Calculated properties

[r2SCAN+rVV10] cubic Fe₄N(110) deposited on cubic BAs(110) (remark: this method failed a lab check: work of separation): interfacial work of separation = 2.28 J/m^2
[r2SCAN+rVV10 with HSE06 band edges] cubic LiF(100) on a cubic BaO(100) substrate, fit 2: barrier height for holes going from the film to the substrate = -4.67 eV, barrier height for electrons going from the substrate to the film = 3.95 eV
[r2SCAN+rVV10] cubic La(111) deposited on cubic CaF₂(111) (remark: this method failed a lab check: work of separation): interfacial work of separation = 0.859 J/m^2
[r2SCAN+rVV10] Fm-3m NbC(100) on R-3 BaSnF6(10-10) (remark: this method failed a lab check: work of separation): interfacial work of separation = 0.757 J/m^2
[r2SCAN+rVV10] orthorhombic Pd₇Se₄(100) deposited on hexagonal GaN(11-20) (remark: this method failed a lab check: work of separation): interfacial work of separation = 1.76 J/m^2
[r2SCAN+rVV10] orthorhombic SrHfO₃(010) deposited on rhombohedral LaCuO₂(01-12): interfacial work of separation = 1.39 J/m^2, smallest cross-interface atomic separation = 2.13 Å, interfacial dipole shift = 1.01 eV
[r2SCAN+rVV10] cubic CuCl(110) deposited on tetragonal CuAlS₂(101), fit 2: interfacial work of separation = 0.978 J/m^2, smallest cross-interface atomic separation = 2.15 Å, interfacial dipole shift = -0.324 eV
[r2SCAN+rVV10] cubic Ag(110) deposited on cubic IrAs₃(110), fit 3: smallest cross-interface atomic separation = 2.61 Å, interfacial dipole shift = -0.344 eV
[r2SCAN+rVV10] tetragonal CaMoO₄(001) deposited on monoclinic HfZrO₄(001) [ferroelectric hafnia (100)]: interfacial work of separation = 2.19 J/m^2, smallest cross-interface atomic separation = 2.21 Å, interfacial dipole shift = -0.810 eV
[r2SCAN+rVV10 with HSE06 band edges] cubic KCl(100) on a rhombohedral Ca₂PI(0001) substrate, fit 2: barrier height for holes going from the film to the substrate = -1.85 eV, barrier height for electrons going from the substrate to the film = 2.42 eV
[r2SCAN+rVV10] hexagonal NbSe₂(0001) deposited on cubic Ni(100): interfacial work of separation = 2.13 J/m^2, smallest cross-interface atomic separation = 2.29 Å, Φ(film) − Φ(substrate) = 0.668 eV
[r2SCAN+rVV10] cubic MgSe(100) deposited on orthorhombic SiS₂(010), fit 2: interfacial work of separation = 0.385 J/m^2, smallest cross-interface atomic separation = 2.84 Å, interfacial dipole shift = 0.698 eV